a Ga dangling bond (backed by three N) with added F near the interface of Si3N4 on GaN(1-100), 0.6 Å into the GaN from interface 1 / HISS (remark: one site in one model; a metastable level in HSE06; a lower structure may be missing; the passivant also bonds to other atoms; involves a charge at which the stack's own anions bond to each other; the carrier is trapped on other atoms nearby; the same calculation in HSE06 missed its lab check) / transition level above valence band of GaN (+2/+1): 0.82 eV
H-decorated V_N near the interface between SiO2 and the polar GaN surfaces, 1.3 Å into the GaN from interface 1, the Ga face, (0001), of GaN against SiO2 / TASK (remark: one site in one model; a metastable level in HSE06; the passivant doesn't stay bonded at the defect; includes a wider rearrangement of the stack; the same calculation in HSE06 missed its lab check) / transition level above valence band of GaN (-1/-2): 2.62 eV
near-interface O_i at the GaN(0001)/Al2O3 interface, 5.1 Å into the amorphous Al2O3 from interface 2, the N face, (000-1), of GaN against Al2O3, bonded to 2 Al + 1 O at charge 0, bonded to 3 Al at charge -2 / TASK (remark: one site in one model; the same calculation in HSE06 missed its lab check) / transition level above valence band of GaN (0/-2): 0.38 eV
vacant O site near the boundary between Al2SiO5 and GaN(0001), 4.0 Å into the amorphous Al2SiO5 from interface 1, the Ga face, (0001), of GaN against Al2SiO5, at a site bonded to 2 Al + 1 Si / HISS (remark: one site in one model; a nearby site is lower; a lower state of another sort isn't counted; includes a wider rearrangement of the stack; a lower structure may be missing; the same calculation in HSE06 missed its lab check) / transition level above valence band of GaN (+2/0): 3.26 eV
H-decorated V_N near the interface between HfO2 and GaN(0001), 1.5 Å into the GaN from interface 1, the Ga face, (0001), of GaN against HfO2 / HISS (remark: one site in one model; the passivant doesn't stay bonded at the defect; includes a wider rearrangement of the stack; its depth differs with its charge; the same calculation in HSE06 missed its lab check) / transition level above valence band of GaN (+4/+2): 2.55 eV / transition level above valence band of GaN (+2/0): 3.42 eV
Ga vacancy near the interface of coherently strained Al0.25Ga0.75N on GaN(0001), 3.6 Å into the GaN from interface 1, the Ga face, (0001), of GaN against Al0.25Ga0.75N, at a site bonded to 4 N / DFT (r2SCAN) (remark: one site in one model; one charge is only metastable; the defect moves or rebonds away from this site; a broken-symmetry spin state; the same calculation in HSE06 missed its lab check) / transition level above valence band of GaN (+2/+1): -0.05 eV
V_N near the interface of coherently strained Al0.5Ga0.5N on GaN(0001), 6.1 Å into the Al0.5Ga0.5N from interface 1, the Ga face, (0001), of GaN against Al0.5Ga0.5N, at a site bonded to 2 Al + 2 Ga / TASK (remark: one site in one model; the same calculation in HSE06 missed its lab check) / transition level above valence band of GaN (+1/0): 2.89 eV